HSE06 hybrid DFT run on Sn3Ge3Se5Te (space group P4mm) finished: calculated min. direct gap = 0.550 eV